O interstitial near the m-HfO2(001)/a-SiO2 interface, z = 5.5 Å into a-SiO2 (z = 0 at interface 1), nearest bonded atoms 1 O at q = +2 and 2 Si at q = -2; HSE06 hybrid DFT (remark: one site in one model; the defect moves or rebonds away from this site; its depth differs with its charge); net spin moment (charge state +2) 2 μB; length of the O atom's shortest bond, to O (charge state +2) 1.190 Å; intrinsic atomic orbital (IAO) charge of the O atom (charge state +2) 0.04 e; largest Hirshfeld spin of one atom, on O (charge state +2) 1.00 μB